Q: What does DD-PBE0 on HSE06 geometries give for F replacing O paired with F replacing O in HfZrO4 (space group No. 7) (polar orthorhombic phase, Hf and Zr in alternate (001) planes, charge +1, spin 1/2, on the O site with 1 Hf and 2 Zr at a mean 2.11 Å and the O site with 2 Hf and 1 Zr at a mean 2.11 Å, about C1 symmetry, nucleus: Zr with 7 O at 2.06 to 2.26 Å, 3.42 Å from the atom with the most spin) (remark: this charge is never the stable one)?
A: The net spin on the atom (in its Voronoi cell) is 0.021 electrons.

Task: estimate the HSE06 hybrid DFT result for Cu replacing Hf in zircon-type HfSiO4 (charge +1, spin 2, about C1 symmetry, nucleus: Cu with 5 O at 1.93 to 2.06 Å, part of the defect and with the most spin) (remark: a lower, rearranged state exists).
Answer: net spin on the atom (in its Voronoi cell) 1.072 electrons, net s spin on the atom (in its PAW sphere) -0.007 electrons, net p spin on the atom (in its PAW sphere) -0.003 electrons and net d spin on the atom (in its PAW sphere) 1.079 electrons

Q: What does HSE06 hybrid DFT give for Ir replacing Sn in rutile SnO2 (charge +1, spin 1, about D2h symmetry, nucleus: Sn with 6 O at 2.05 to 2.15 Å, 3.73 Å from the atom with the most spin, mean of 4 alike)?
A: The net spin on the atom (in its Voronoi cell) is 0.002 electrons, the net d spin on the atom (in its PAW sphere) is 0.002 electrons and the net f spin on the atom (in its PAW sphere) is 0.001 electrons.

Q: What does HSE06 hybrid DFT give for Ti replacing Si paired with C replacing Si in beta-Si3N4 (charge -1, spin 1/2, about Cs symmetry, nucleus: Si with 4 N at 1.73 to 1.74 Å, 4.74 Å from the atom with the most spin)?
A: The net spin on the atom (in its Voronoi cell) is 0.001 electrons and the net p spin on the atom (in its PAW sphere) is 0.001 electrons.

Task: estimate the HSE06 hybrid DFT result for a native C interstitial paired with Ti replacing Si in 4H-SiC (space group No. 186) (4H polytype, charge -1, spin 1/2, on the quasi-cubic site of Si, about Cs symmetry, nucleus: Si with 4 C at 1.85 to 1.90 Å, 2.89 Å from the atom with the most spin, mean of 2 alike).
Answer: net spin on the atom (in its Voronoi cell) 0.004 electrons, net s spin on the atom (in its PAW sphere) 0.002 electrons and net p spin on the atom (in its PAW sphere) 0.001 electrons

Q: What does HSE06 hybrid DFT give for Sc on Si's site in Si2N2O (space group Cmc21) (charge +1, spin 1, about C1 symmetry, nucleus: Si with 1 O at 1.61 Å and 3 N at 1.70 to 1.73 Å, 3.36 Å from the atom with the most spin)?
A: The net spin on the atom (in its Voronoi cell) is -0.003 electrons, the net s spin on the atom (in its PAW sphere) is -0.003 electrons, the net p spin on the atom (in its PAW sphere) is -0.009 electrons and the net d spin on the atom (in its PAW sphere) is 0.003 electrons.

Task: estimate the r²SCAN on HSE06 geometries result for Y on Zr's site in ZrSiO4 (space group I41/amd) (charge +1, spin 1, about C1 symmetry, nucleus: Y with 8 O at 2.20 to 2.61 Å, part of the defect, 2.61 Å from the atom with the most spin).
Answer: net spin on the atom (in its Voronoi cell) 0.002 electrons

Task: estimate the DD-PBE0 on HSE06 geometries result for Sn replacing Si paired with S replacing O in α-quartz SiO2 (space group No. 154) (charge +3, spin 1/2, about C1 symmetry, nucleus: Sn with 3 O at 1.91 to 2.24 Å and 1 Si at 2.62 Å, part of the defect, 3.54 Å from the atom with the most spin).
Answer: net spin on the atom (in its Voronoi cell) 0.001 electrons

Task: estimate the PBEsol on HSE06 geometries result for N replacing O paired with In replacing Hf in monoclinic HfO2 (space group No. 14) (charge -1, spin 1/2, on the O site with 3 Hf at a mean 2.08 Å, about C1 symmetry, nucleus: Hf with 6 O at 2.04 to 2.23 Å and 1 N at 2.10 Å, 2.1 Å from the atom with the most spin) (remark: this charge is never the stable one).
Answer: net spin on the atom (in its Voronoi cell) 0.002 electrons

Q: What does r²SCAN on HSE06 geometries give for Be on Al's site next to Mg on Al's site in wurtzite AlN (space group P63mc) (charge 0, spin 1, about C1 symmetry, nucleus: Al with 4 N at 1.83 to 1.89 Å, 1.89 Å from the atom with the most spin)?
A: The net spin on the atom (in its Voronoi cell) is -0.004 electrons.

Q: What does r²SCAN on HSE06 geometries give for B on Ga's site next to Ga on As's site in zinc-blende GaAs (space group F-43m) (charge -1, spin 1/2, about Cs symmetry, nucleus: Ga with 1 Ga at 2.43 Å and 3 As at 2.48 to 2.50 Å, 2.43 Å from the atom with the most spin)?
A: The net spin on the atom (in its Voronoi cell) is 0.003 electrons.

Task: estimate the DD-PBE0 on HSE06 geometries result for a P-on-In antisite paired with a P-on-In antisite in zinc blende InP (charge +1, spin 1/2, about C1 symmetry, nucleus: P with 3 P at 2.18 to 2.26 Å, part of the defect, 2.63 Å from the atom with the most spin) (remark: this charge is never the stable one).
Answer: net spin on the atom (in its Voronoi cell) 0.215 electrons